DFT results

We ran PBEsol+D3(BJ) on Cd<sub>4</sub>MgO<sub>5</sub> (I-4) (remark: doubtful: it includes the strain energy of another functional's geometry) and found that its E<sub>form</sub> is -1.3 eV/atom.
We ran hybrid DFT (HSE06) on AlGaB<sub>2</sub>P<sub>4</sub> (Amm2) (-2% biaxial strain in the (001) plane) and found that its V/N is 15 Å³/atom.
When TaNbCN (P31m) is calculated with LAK, the N(E) within ~0.4 eV of E<sub>F</sub> is 0.323 states/eV per atom.
We ran DFT-PBEsol on half-Heusler PtHfGe (remark: doubtful) and found that its static dielectric constant κ is 20.